First-principles data

Formula & Theory & Bandwidth of hyperbolic dispersion [eV] & C* & L* colour parameter & Colour coordinate a* & CIELAB b* & Minimum ħω_p over polarizations [eV] \\
\hline
A15 CoV3 & r2SCAN & 0.00 & 6 & 87 & -3 & 6 & 3.51 \\
cubic Laves phase CaNi2 & r2SCAN & 0.00 & 12 & 80 & -2 & 12 & 3.30 \\